{"formula": "cubic aluminum arsenide", "sg": "F-43m", "case": "V_Al defect at the 90° Shockley partial with Al core, Burgers vector 1/6⟨112⟩, line along ⟨110⟩, glide plane (111), core structure: glide set, with the double-period reconstruction, one defect per 16.1 Å of line", "xc": "DFT-r2SCAN", "distance of its best site from the core's centre (charge +1) [Å]": 0.9, "excess Voronoi volume of its best site in the clean core (charge +1) [%]": 1.8}
{"formula": "cubic silicon carbide", "sg": "F-43m", "case": "V_Si defect at the 90° Shockley partial with Si core, Burgers vector 1/6⟨112⟩, line along ⟨110⟩, glide plane (111), core structure: glide set, with the double-period reconstruction, one defect per 12.3 Å of line", "xc": "DFT-r2SCAN", "remark": "a neighbour fills the vacancy at the core or in the bulk", "distance of its best site from the core's centre (charge +2) [Å]": 0.9}